3R-calcium digermanide(0001) (R$\bar{3}$m, No. 166), terminated by Ca over Ge and, on the other side, terminated by Ge over Ge by r2SCAN → γ$_{avg}$ 1.40 J/m^2, average tensile surface stress (τ$_{11}$ + τ$_{22}$)/2 -0.1 N/m
calcium tantalum oxynitride(100) (Pmc2$_1$, No. 26), terminated by N over Ta and, on the other side, terminated by CaO over N by r2SCAN → γ$_{avg}$ 1.47 J/m^2, energy of occupied surface states above the valence band maximum 0.93 eV, average tensile surface stress (τ$_{11}$ + τ$_{22}$)/2 -0.1 N/m
Ir$_3$LaB$_2$(0001) (P6/mmm, No. 191), terminated by a half layer of Ir over LaB$_2$ by r2SCAN → γ$_{avg}$ 1.79 J/m^2, average tensile surface stress (τ$_{11}$ + τ$_{22}$)/2 -0.1 N/m
palladium monotelluride(10$\bar{1}$1) (R3m, No. 160), terminated by 2 Te over 2 Pd and, on the other side, terminated by Te over Pd by r2SCAN → γ$_{avg}$ 0.61 J/m^2, average tensile surface stress (τ$_{11}$ + τ$_{22}$)/2 0.3 N/m
PdPtZn (Pm), (10-1) surface, ending in Zn over Pd, Zn and Pt and, on the other side, ending in Pd over Pt by r2SCAN → γ$_{avg}$ 1.64 J/m^2, average tensile surface stress (τ$_{11}$ + τ$_{22}$)/2 2.3 N/m
skutterudite Ru$_4$LaSb$_{12}$(100), terminated by LaSb$_4$ over 4 Sb and, on the other side, terminated by 4 Sb over 4 Ru by r2SCAN → γ$_{avg}$ 0.93 J/m^2, average tensile surface stress (τ$_{11}$ + τ$_{22}$)/2 0.2 N/m
C$_4$H$_{10}$N$_2$O$_{10}$Zn(001) (C2/c, No. 15), terminated by 2 O over O, N and Zn and, on the other side, terminated by H over O and H by r2SCAN+rVV10 → γ$_{avg}$ 0.35 J/m^2, energy of occupied surface states above the valence band maximum 0.50 eV, average tensile surface stress (τ$_{11}$ + τ$_{22}$)/2 0.2 N/m
TiRuO4 (Cmmm), (110) surface, ending in O over Ti and, on the other side, ending in O over Ru by r2SCAN → γ$_{avg}$ 1.28 J/m^2, average tensile surface stress (τ$_{11}$ + τ$_{22}$)/2 1.0 N/m
V$_4$Ba$_{12}$O$_{19}$(110) (C2/m, No. 12), terminated by Ba$_4$O over 2 O and, on the other side, terminated by O over 2 O by r2SCAN → γ$_{avg}$ 0.65 J/m^2, average tensile surface stress (τ$_{11}$ + τ$_{22}$)/2 0.4 N/m
PdCs$_2$I$_2$Br$_4$(101) (I4/mmm, No. 139), terminated by Cs over 2 Br and, on the other side, terminated by I over I by r2SCAN+rVV10 → γ$_{avg}$ 0.22 J/m^2, average tensile surface stress (τ$_{11}$ + τ$_{22}$)/2 0.3 N/m
NbTiO$_4$(001) (Cm, No. 8), terminated by TiO over 2 O and, on the other side, terminated by Nb over O by r2SCAN → γ$_{avg}$ 1.42 J/m^2, average tensile surface stress (τ$_{11}$ + τ$_{22}$)/2 0.6 N/m
AuPd$_2$Ca$_5$(110) (I4/mcm, No. 140), terminated by a half layer of Pd over 2 Ca and, on the other side, terminated by a half layer of Pd over Ca$_4$Pd$_2$ by r2SCAN → γ$_{avg}$ 0.81 J/m^2, average tensile surface stress (τ$_{11}$ + τ$_{22}$)/2 0.3 N/m